DFT results

monoclinic Fr2RbK3H6 (space group No. 8)
functional: r²SCAN
average bond length from K to its 6 closest atoms: 2.906 Å
average bond length from Rb to its 6 closest atoms: 2.982 Å

monoclinic CsK3NaH5 (space group No. 8)
functional: r²SCAN
average bond length from K to its 6 closest atoms: 2.832 Å
average bond length from Na to its 6 closest atoms: 2.726 Å

orthorhombic Cs4KClI4 (space group No. 71)
functional: HSE
average bond length from K to its 6 closest atoms: 3.650 Å

monoclinic KRb3Tl2I6 (space group No. 5)
functional: r²SCAN
average bond length from K to its 6 closest atoms: 3.568 Å
average bond length from Rb to its 6 closest atoms: 3.658 Å

monoclinic Cs2RbK3At6 (space group No. 8)
functional: HSE
average bond length from K to its 6 closest atoms: 3.707 Å
average bond length from Rb to its 6 closest atoms: 3.791 Å

monoclinic KLiF2 (space group No. 12)
functional: HSE
average bond length from K to its 6 closest atoms: 2.671 Å
average bond length from Li to its 6 closest atoms: 2.148 Å

monoclinic K3Na3H4F2 (space group No. 8)
functional: r²SCAN
average bond length from K to its 6 closest atoms: 2.658 Å
average bond length from Na to its 6 closest atoms: 2.541 Å